[r2SCAN+rVV10] Ti₃Fe₂Ga (space group No. 123), (101) surface, t_film = 8.3 Å: density of states within about 0.2 eV of the Fermi energy = 0.607 states/eV per atom